Ta5Se2 (I4/mmm) by r2SCAN → plasma frequency along the a axis 4.2 eV, Drude plasma energy ħω_p in the c direction 1.7 eV